Simulation summary

Crystal  System  Method  Remark  D(0 K) [eV]
gas-phase dissociation GeHMeCl⁻ → GeHMe + Cl⁻  -  ωB97M-V//ωB97X-D3(BJ)  not checked against measurements  1.62
gas-phase dissociation SnMe3(OMe)⁺ → SnMe2(OMe)⁺ + CH3  -  ωB97M-V//ωB97X-D3(BJ)  not checked against measurements  0.91
unimolecular decomposition W(OH)₄⁻ → OH + W(OH)₃⁻ in vacuum  -  ωB97M-V//ωB97X-D3(BJ)  not checked against measurements  4.41
TaCl₃Br⁺ formation from gaseous TaCl₄Br⁺ by neutral loss of Cl  -  ωB97M-V//ωB97X-D3(BJ)  not checked against measurements  0.91
gas-phase dissociation IrCp(CO)(NH3)⁻ (in loosely held pieces) → Ir(CO)(NH3) + Cp⁻  -  ωB97M-V//ωB97X-D3(BJ)  not checked against measurements  1.48
gas-phase dissociation ScCl3(NCMe)⁻ → ScCl2(NCMe)⁻ (rearranged) + Cl  NCMe: acetonitrile  ωB97M-V//ωB97X-D3(BJ)  not checked against measurements  2.85
Si(SiCl₃)Cl₂⁻ + Cl dissociation channel of isolated Si₂Cl₆⁻  -  ωB97M-V//ωB97X-D3(BJ)  not checked against measurements  2.63
the gas-phase dissociation HfCl2(OEt)⁻ → HfCl2 + OEt⁻  -  ωB97M-V//ωB97X-D3(BJ)  not checked against measurements  4.47
gas-phase dissociation MoCpH(CO)2⁺ → MoCpH(CO)⁺ + CO  -  ωB97M-V//ωB97X-D3(BJ)  not checked against measurements; far from the other functionals  1.52
the gas-phase dissociation Ru(allyl)Br(CO)3⁺ → Ru(allyl)(CO)3 + Br⁺  -  ωB97M-V//ωB97X-D3(BJ)  not checked against measurements  6.38
the gas-phase dissociation MoCl4(NEt2)⁺ → MoCl4⁺ + NEt2  -  ωB97M-V//ωB97X-D3(BJ)  not checked against measurements; far from the other functionals; the ion is at best metastable  2.29
the gas-phase dissociation Ta(O)H⁺ → TaO⁺ + H  -  ωB97M-V//ωB97X-D3(BJ)  not checked against measurements; a ground state's spin is unsure  2.79
the gas-phase dissociation Y(SMe)3⁺ → Y(SMe)2⁺ + SMe  -  ωB97M-V//ωB97X-D3(BJ)  not checked against measurements  1.58
anion dissociation (WHCl₃⁻ → WHCl₂ + Cl⁻, gas phase)  -  ωB97M-V//ωB97X-D3(BJ)  not checked against measurements  2.63
gas-phase dissociation SiHMe⁺ → SiH⁺ + CH3  -  ωB97M-V//ωB97X-D3(BJ)  not checked against measurements  2.62
gas-phase dissociation Ni(CO)3(NCMe)⁺ → Ni(CO)2(NCMe)⁺ + CO  NCMe: acetonitrile  ωB97M-V//ωB97X-D3(BJ)  not checked against measurements; far from the other functionals; the double hybrid and the other functionals disagree  0.60
the gas-phase dissociation Al(iPr)3⁺ → Al(iPr)2⁺ + iPr  -  ωB97M-V//ωB97X-D3(BJ)  not checked against measurements  1.24
gas-phase release of a singly charged bromine cation from RuClBr₃⁺ to form RuClBr₂  -  ωB97M-V//ωB97X-D3(BJ)  not checked against measurements  4.18
gas-phase dissociation W(iPr)F5⁻ → WF5 + iPr⁻  -  ωB97M-V//ωB97X-D3(BJ)  not checked against measurements  4.92
gas-phase dissociation Al(CH2tBu)Cl2⁻ → AlCl2⁻ + CH2tBu  -  ωB97M-V//ωB97X-D3(BJ)  not checked against measurements  1.84
the gas-phase dissociation WCl5(SMe2)⁺ → WCl5 + Me2S⁺  -  ωB97M-V//ωB97X-D3(BJ)  not checked against measurements; far from the other functionals  1.34
gas-phase dissociation AsMe2(NCO)⁻ (in loosely held pieces) → AsMe2⁻ + NCO  -  ωB97M-V//ωB97X-D3(BJ)  not checked against measurements  3.23
anion dissociation (MoOCl₂⁻ → MoCl₂ + O⁻, gas phase)  -  ωB97M-V//ωB97X-D3(BJ)  not checked against measurements; unsure, as CCSD(T) disagrees  7.26
the gas-phase dissociation SiF3I⁺ → SiF2I + F⁺  -  ωB97M-V//ωB97X-D3(BJ)  not checked against measurements  13.90